compound; space group; case; theory; remark; result; measured
Nb2SiC; P6_3/mmc, hexagonal; -; LAK; -; density of states within about 0.2 eV of the Fermi energy 0.307 states/eV per atom; -
Rh3NiAl4; P4/mmm; -; MACE-MPA-0 (machine-learned potential); -; "GH 94.68 GPa; Young's modulus E in the Hill approximation 244.0 GPa; elastic stiffness coefficient c11 293.7 GPa; elastic stiffness coefficient c12 140.8 GPa; elastic stiffness coefficient c13 144.1 GPa; elastic stiffness coefficient c33 285.1 GPa"; -
Li2PbGeCl6; R3, rhombohedral; -; GGA-PBEsol; without LO-TO splitting; highest-frequency Γ mode without LO–TO splitting 288 cm^-1; -
MgGa2PbN4; I-42m, tetragonal; in the unit cell of MgGa2SnN4; vdW-DF-cx; -; calculated VBM–CBM gap 0.83 eV; -
TaNbW2Mo8; P-1, triclinic; -; HSE; -; mean atomic volume 15.8 Å³/atom; -
Bi3SbO8; P-1, triclinic; -; MACE-MPA-0 (machine-learned potential); -; E_f -1.37 eV per atom; -
Ti2PtS2Se4; P3m1, trigonal; in the unit cell of Sn2PtS2Se4; rVV10; -; density of states within about 0.2 eV of the Fermi energy 0.514 states/eV per atom; -
Ag4CaAs2; R-3m; -; GGA-PBEsol; -; bulk modulus B 74 GPa; -
Y2ScGa6; P6/mmm, hexagonal; -; GGA-PBEsol; -; "elastic stiffness coefficient c33 61.77 GPa; elastic stiffness coefficient c44 60.56 GPa; isotropic Poisson ratio (VRH) 0.242; longitudinal acoustic velocity (polycrystalline average) 4.735 km s⁻¹; aggregate shear-wave velocity VS 2.762 km s⁻¹; Debye temperature derived from elastic moduli 339.4 K"; -
Lu4CNO2; I4/mmm, tetragonal; -; GGA-PBEsol; -; "lowest zone-center optical phonon frequency (negative if imaginary) 130.7 cm^-1; phonon-limited basal-plane resistivity at 300 K 17.25 micro-ohm cm; c-axis electron-phonon resistivity at 300 K 17.48 micro-ohm cm; λep 0.295; electron mean free path λ (300 K) 12.02 nm"; -
GaAsS4; I-4, tetragonal; at 4.5 GPa; r²SCAN; -; calculated minimum direct band gap 2.276 eV; -
CaSnO3; Cmcm, orthorhombic; under uniaxial strain of +2% in the [100] direction, other dimensions fixed; r²SCAN0; -; calculated VBM–CBM gap 5.23 eV; unstrained CaSnO3 (perovskite, Pnma): optical gap = 4.44 eV
In2Sc3P3N2; C2/m, monoclinic; -; HSE12s; -; calculated VBM–CBM gap 0.00 eV; -
CoGe2; C2/m, monoclinic; -; mBEEF; -; density of states within about 0.2 eV of the Fermi energy 0.453 states/eV per atom; -
K2Zn2PAs; P-6m2, hexagonal; -; MS2; -; E_f -0.43 eV per atom; -
Pb2SeTe; Pmm2, orthorhombic; uniaxially strained by +1.6% along [010]; r²SCAN; -; mean atomic volume 33.2 Å³/atom; -